non-crystalline InGaZnO4, O atom (bonded to 1 In, 1 Ga and 1 Zn; 3.07 Å from the defect) at an O vacancy (charge +2; the missing O was bonded to 3 In and 1 Zn; nearest metals In at 2.2 Å, In at 2.4 Å, Zn at 2.5 Å, In at 2.5 Å and Zn at 3.1 Å) / LAK on r2SCAN geometries (remark: such values missed their lab check; a learned potential made the glass) / NQCC C_Q for ¹⁷O: -5.34 MHz
a-In-Zn-O (cation ratio In:Zn = 5:1), O atom (bonded to 2 In and 1 Zn; 3.96 Å from the defect) at interstitial H (charge +1; as a hydroxyl; nearest metals In at 2.5 Å, In at 2.6 Å, In at 2.7 Å, In at 2.9 Å and In at 3.0 Å) / LAK on r2SCAN geometries (remark: such values missed their lab check; a learned potential made the glass; the sign means little, as η is near 1) / NQCC C_Q for ¹⁷O: -3.77 MHz